Computed values

Within MACE-MPA-0 (machine-learned potential), Cr3Co3Bi2 (space group P-6m2) is found to have a polycrystalline shear modulus in the Voigt-Reuss-Hill approximation of 17.37 GPa, a Hill-averaged Young's modulus of 46.87 GPa, a C11 of 52.17 GPa, a C12 of 39.86 GPa, a C13 of 39.17 GPa and a C33 of 179.8 GPa. tetragonal SmLaSb2Te2 (space group P4mm) (biaxially strained by -0.75% in the (100) plane) was studied in PBEsol, where its magnetization M equals 0.87 Bohr magnetons per atom.